Calculated properties

Mg2Mn2S3Te [R3m], on the lattice of Mg2Hg2S3Te by r2SCAN => net magnetization 1.2 μB/atom
ScPt5Sb [P4/mmm] by PET-MAD-S 1.6 (machine-learned potential) => incompressibility 152 GPa
NaTiTa2O6 [Fm-3m, cubic] by PBEsol => calculated VBM–CBM gap 0.0 eV
NbPt2Se4Te2 [Cm] by r2SCAN+rVV10 (remark: doubtful: the average over energy may be far from the value at the Fermi level itself, and can even change the other way) => density of electronic states g(E) within roughly 0.2 eV on either side of the Fermi level 0.466 states/eV per atom
silica [P-3m1, trigonal] by rVV10 => C33 46.34 GPa, C44 6.81 GPa, polycrystalline Poisson's ratio ν (Hill average) 0.248; vs observed: SiO2 (amorphous): Poisson's ratio 0.17 (glass)
IrAg7 [Fm-3m], at 3 GPa by LDA (VWN) => density of electronic states g(E) within roughly 0.2 eV on either side of the Fermi level 0.417 states/eV per atom
Ne [P63/mmc] by LDA (VWN) (remark: doubtful) => hole effective mass (harmonic mean over directions) 5.667 m_0
ZrAuPb [Pnma] by r2SCAN => density of electronic states g(E) within roughly 0.4 eV on either side of the Fermi level 0.433 states/eV per atom